| Crystal | Space group | System | Method | Remark | Result |
|---|---|---|---|---|---|
| intermediate in the aqueous cleavage of the Si-N bond of Si(OH)3-NHBH2 (a cluster model of SiBN) by water | - | 3 further explicit waters, in pure water, associative path; at this point: adduct | ωB97M-V/SMD//B3LYP-D4 | - | Wiberg bond index (WBI) for the Si-N bond to the departing group 0.56; q_IAO(central Si) 1.84 e; IAO atomic charge on the departing N atom -0.91 e |
| amorphous SiO₂ surface with 4.1 OH nm⁻² | - | etch step (*O)SiF3 + H2O(g) → *OH + SiF3(OH)(g) (H2O breaking the last Si-O back bond; once the site has reacted with 2 HF), starting geometry around one Si atom: Si-F bonds of 1.57, 1.57 and 1.57 Å, Si-O bond of 1.59 Å, in a cell of 1.45 nm² | transition-state theory on rev-vdW-DF2//r2SCAN+rVV10 | r2SCAN+rVV10 missed its lab check on barriers; one patch of a glass that a learned potential made; one site of one small amorphous model; the surface is metastable, as it has a lower form | lg(r/s⁻¹) per free surface site at 250 °C, starting from the gas at a pressure of 1 Torr -4.8; lg(r/s⁻¹) per free surface site at 600 °C, starting from the gas at a pressure of 1 Torr -2.3; common logarithm of the elementary-step rate constant in s⁻¹ at 25 °C, referenced to the adsorbed state -10.9; common logarithm of the elementary-step rate constant in s⁻¹ at 250 °C, referenced to the adsorbed state -1.2; common logarithm of the elementary-step rate constant in s⁻¹ at 600 °C, referenced to the adsorbed state 4.0 |
| amorphous Al2Ca | - | melt-quenched | DFT (PBEsol) | a learned potential made the glass | typical d_NN(Ca–Ca) 3.53 angstrom; typical distance from Ca to its nearest Al neighbor 3.06 angstrom; typical d_NN(Al–Al) 2.64 angstrom |
| W (tungsten) | #229 | La on W's site at the top of the slip by 1/2[11-1] on (112) | PBEsol on r2SCAN geometries | not checked against measurements | segregation energy at the site closest to the fault plane (negative = bound) -1.664 eV |
| N dangling bond (backed by three Ga) with added H near the interface of Al2SiO5 on GaN(0001) | - | 1.2 Å into the GaN from its (0001̄) nitrogen-face interface with Al₂SiO₅ (interface 2) | HSE06 hybrid DFT | one site in one model | net spin moment, q = +2 0.00 μB |
| Be (beryllium) | #194 | cleavage on the (10-11) plane, cleaved between atomic layers spaced 1.43 Å apart | r2SCAN meta-GGA | - | tensile stress across the cleavage plane when rigidly opened by 1.4 Å 8.61 GPa; tensile stress across the cleavage plane when rigidly opened by 1.9 Å 2.75 GPa; tensile stress across the cleavage plane when rigidly opened by 2.6 Å 1.18 GPa; tensile stress across the cleavage plane when rigidly opened by 3.6 Å 0.45 GPa |
| HfO₂/GaAs(110) interface | - | O atom (bonded to 2 Hf at 1.93 to 1.94 Å with an angle of 144°; 2.6 Å into the amorphous HfO2 from the interface) in a stack | r2SCAN ΔSCF on HSE06 geometries | atoms' shifts narrowly missed their lab check; one small model of the interface | O 1s BE shift (reference: mean peak position inside the amorphous HfO₂ film) -0.78 eV |
| N_O in low-density a-InGaZnO₄ (5.24 g/cm³) | - | in place of an O atom that was bonded to Ga at 1.84 and 1.84 Å and Zn at 2.04 Å, Fermi level at the bottom of the conduction band, with 1/2 N₂ and 1/2 O₂ as references | r2SCAN meta-GGA | a learned potential made the glass; not checked against measurements, and a related check on crystals missed; a single hole may be bound too weakly; one site in one model | energy required to form the defect in charge state 0 4.32 eV |
| the reaction Ni(CH2CHCH2)(CH2CCH2)* → Ni(CH2CHCH2)* + CH2CCH2* on Ni-terminated δ-Ni2Si(100) (axes b < a < c) | - | - | harmonic transition-state theory on r2SCAN+rVV10//rev-vdW-DF2 | the same calculation in rev-vdW-DF2 missed its lab check on barriers | log10(k_f/s⁻¹) at 200 °C 8.6; log10(k_f/s⁻¹) at 300 °C 9.3; log10(k_f/s⁻¹) at 400 °C 9.8; log10(k_rev/s⁻¹) at 300 °C, per site at unit coverages 8.5 |
| CH₄ on OH-terminated 4H-SiC(0001), all top-layer Si dangling bonds capped by OH | - | molecularly adsorbed at 1.02 per nm² | r2SCAN+rVV10 | an idealized termination | surface preparation energy (distortion to the adsorption geometry) 0.00 eV; energy cost of distorting the adsorbate from its free geometry to its adsorbed geometry 0.00 eV; ΔE_int of the deformed adsorbate and slab -0.13 eV; ΔE_c,nl on adsorption (nonlocal dispersion term) -0.09 eV; change in zero-point energy upon adsorption 0.02 eV; top harmonic vibrational wavenumber of the adsorbate 3148 cm^-1 |
| reaction NH2* + NH* → NH3* + N* on Mo/N-terminated β-Mo2N(001) | - | - | rev-vdW-DF2 | not checked against measurements; the program warned about an electronic state | energy of reaction with all species adsorbed separately 0.19 eV |
| bare copper(111) | - | reaction Ta(NMe2)5 → Ta(NMe2)4* + NMe2* (Ta(NMe2)5 = pentakis(dimethylamido)tantalum) at a full inhibitor layer of acetic acid (bound by AcOH → C2H3O2* + ½ H2; 6.7 per nm²), lateral cell area: 1.48 nm² | rev-vdW-DF2//r2SCAN+rVV10 | not checked against measurements; a surface atom is drawn up, over an unknown barrier; from a constrained structure, not a true saddle; the inhibitors move aside, over an unknown barrier | saddle-point energy relative to the isolated reactants 1.79 eV; ΔE‡ (from the adsorbed state) 2.29 eV; transition-state destabilization by the inhibitor (positive if raised), inhibited minus uninhibited surface at their respective best sites 1.43 eV |